DFT-PBEsol predicts that UFeGa<sub>5</sub> (P4/mmm, No. 123) has a magnetic moment of 0.0 Bohr magnetons per atom.
AM05 predicts that CaMnPH (P6<sub>3</sub>mc, No. 186) (at the lattice parameters of CaCdPH) has a magnetic moment of 1.2 Bohr magnetons per atom.
PBEsol+U predicts that NaMnAsO<sub>4</sub> (I-4, No. 82) (magnetic ordering: UUD) has a magnetic moment of 0.2 Bohr magnetons per atom.
DFT-PBEsol gives MnFe<sub>4</sub>Pd<sub>2</sub>Ni (P4/mmm, No. 123) a magnetic moment of 1.9 Bohr magnetons per atom.